DFT results

BLYP predicts that the (110) surface of delta-TiH2 in Fm-3m (10.8 Å film) has a density of states within about 0.2 eV of the Fermi energy of 0.553 states/eV per atom.
DFT-LDA predicts that hexagonal VPBr in P6_3mc has a density of states within about 0.2 eV of the Fermi energy of 1.030 states/eV per atom and a largest single-site spin moment (m_max) of 0.001 μB.
DFT (PBEsol) gives Cd2SeTe in P-4m2 a unit cell dimension a of 4.456 angstrom and a unit-cell edge length c of 6.273 angstrom.
DFT (PBE) predicts that a (1 1 0)-oriented surface of tetragonal GeSe2 (germanium diselenide) in I-42d (slab thickness = 15.0 Å) has an average nearest-neighbor distance of 2.354 angstrom, a slab thickness between the outermost nuclei of 15.07 angstrom and a closest atom–atom distance of 2.178 angstrom.
DFT (PBEsol) gives a neutral native N interstitial (N_i) in trigonal YSc2N3 in P-3m1 (24-atom supercell, elemental reference states) a formation energy of 2.96 eV.
hybrid DFT (HSE06) gives a neutral Al vacancy in Ga5Al2Sb7 in Imm2 (28-atom cell) a theoretical energy of the lowest unoccupied state relative to the highest occupied state of 0.000 eV.
PBE+D3 gives a Li dopant on a Sn site (Li_Sn) in cubic SnC (tin carbide) in Fm-3m (1-in-16 replacement) (remark: doubtful) a density of states within about 0.4 eV of the Fermi energy of 0.431 states/eV per atom.
optB86b-vdW predicts that a sheet of NbWS4 in Cm (2 layers) has a WF of 6.10 eV.
revPBE gives the (110) surface of HfTi2N2O in I4mm (6.5 Å film) a WF of 1.73 eV.
PBE+D3(BJ) predicts that a (11-20)-oriented surface of rhombohedral PbSiGe2 in R3m (slab thickness = 8.3 Å) (remark: doubtful) has a density of states within about 0.2 eV of the Fermi energy of 0.214 states/eV per atom.
r2SCAN+rVV10 predicts that P substituting for Se (site 2 of 2) in AlSe in P-6m2 (1 in 16) (remark: doubtful: it includes the strain energy of another functional's geometry) has a substitutional energy of 1.73 eV.
DFT (PBE) gives tetragonal SrPbHfTiO6 in I-4 (remark: doubtful) a mh* (harmonic average over directions) of 1.184 m₀.
PBE+D3(BJ) gives an isolated sheet of trigonal HfSSe in P3m1 (number of layers: 2) an ionization energy of 5.70 eV.
DFT (PBE) gives a (11-20)-oriented surface of trigonal TaMoCN in P3m1 (slab thickness = 5.9 Å) an average nearest-neighbor distance of 2.073 angstrom, a slab thickness between the outermost nuclei of 4.189 angstrom and a closest atom–atom distance of 2.023 angstrom.
DFT (PBEsol) predicts that a Ge dopant on a P site (Ge_P) (4-fold site) in tetragonal Cu4TiP2As2 in P4/mmm (1-in-8 replacement) has a unit cell dimension a of 3.554 angstrom, a unit-cell edge length c of 11.42 angstrom, a mean dopant-site bond length (CN = 4) of 2.611 angstrom and a lattice volume change on a per-atom basis of 0.918 %.
SevenNet-l3i5 (machine-learned potential) gives orthorhombic Ni2Pd2Pt2Si3 in Amm2 (remark: doubtful: it relaxed to a cell whose proportions differ from the given one's by over 8%) an isotropic shear modulus μ (Hill approximation) of 38.20 GPa, a Hill-averaged Young's modulus of 107.2 GPa, a highest zone-center phonon frequency of the computed cell of 401.1 1/cm, a formation energy referenced to the Amm2 phases of Pd4Pt2Si3 and Ni4Pt2Si3 of 47.62 meV atom⁻¹, a ν (Hill average) of 0.404 and an aggregate compressional wave velocity VP of 4.706 km/s.
DFT (PBE) predicts that a neutral Si vacancy defect (Vac_Si) in cubic Sn3SiC4 in P-43m (32-atom simulation cell) (remark: doubtful: the moment doesn't fit the electron count, so bands are partly filled on this k-mesh) has a M_tot per cell of 2.889 μB and a largest single-site spin moment (m_max) of 0.661 μB.
optB88-vdW predicts that a (1 1 0)-oriented surface of monoclinic FeNiS4 in P2/m (slab thickness = 10.8 Å) (remark: doubtful: it includes the strain energy of another functional's geometry) has a specific surface energy of 0.61 J m⁻².
DFT (PBEsol) gives the (001) surface of Mo4GaSe8 in F-43m (15.2 Å film) a density of states within about 0.2 eV of the Fermi energy of 0.517 states/eV per atom, a spin polarization ratio near the Fermi energy of -8.05 % and a largest single-site spin moment (m_max) of 0.085 μB.
HSE06@PBE gives a (0 0 1)-oriented surface of orthorhombic SiGe in Pmma (5.6 Å thick hydrogen-passivated film) an ionization energy of 5.65 eV.
DFT (r2SCAN) gives an isolated sheet of hexagonal WSeTe in P6_3mc (number of layers: 2) (remark: doubtful) an electron affinity (EA) of 3.33 eV.
PBE+D3(BJ) gives orthorhombic Cd2Zn2SnGeO8 in Pmm2 a formation energy per atom of -1.43 eV/atom.
PET-MAD-S 1.6 (machine-learned potential) gives a (1 1 0)-oriented surface of B1 barium telluride (slab thickness = 17.5 Å) a specific surface energy of 0.59 J m⁻².
PBE+D3(BJ) gives a Cl dopant on a S site (Cl_S) (site 4 of 4) in hexagonal TaMo3S8 in P-6m2 (1-in-24 replacement) a unit cell dimension a of 3.191 angstrom, a unit-cell edge length c of 24.00 angstrom, a mean dopant-site bond length (CN = 3) of 2.503 angstrom and a lattice volume change on a per-atom basis of 0.067 %.
DFT (PBE) gives a (1 0 0)-oriented surface of orthorhombic DyCoSi in Pnma (slab thickness = 3.5 Å) a magnetic moment of 1.69 μB per atom.
DFT (PBEsol) predicts that delta′-niobium mononitride has a density of states within about 0.2 eV of the Fermi energy of 0.212 states/eV per atom and a ⟨vF⟩ of 4.487 10⁵ m/s.
HSE06@PBE predicts that a (1 0 0)-oriented surface of α-cristobalite germanium oxide (slab thickness = 9.9 Å) has a theoretical min. direct gap of 5.113 eV. Experiment gives bulk GeO2 (rutile, P42/mnm) a band gap of 4.68 eV.
DFT-LDA predicts that the (110) surface of MnFeB8 in P2/m (7.5 Å film) has a WF of 5.24 eV.
hybrid DFT (HSE06) predicts that the (11-20) surface of BeSnAs2 in R3m (8.0 Å film) has a theoretical min. direct gap of 1.055 eV.
DFT (PBE) predicts that spinel CuTi2S4 in Fd-3m (remark: doubtful) has a density of states within about 0.4 eV of the Fermi energy of 0.482 states/eV per atom.
DFT-LDA gives triclinic Si6C5Ge in P1 a density of states within about 0.4 eV of the Fermi energy of 0.097 states/eV per atom.
DFT (PBE) gives the (110) surface of Ta2O5 in Cmmm (3.7 Å film) a specific surface energy of 0.54 J m⁻².